Simulation summary

Calculations on gaseous MoO2F2 with PBE0-D3(BJ) yield a Mo–F(ligand) bond length at the Mo centre of 1.838 Å, a Mo–O(ligand) bond length at the Mo centre of 1.66 Å, an IAO atomic charge at the Mo centre of 1.96 e and a q$_{Bader}$ of the central Mo of 2.80 e.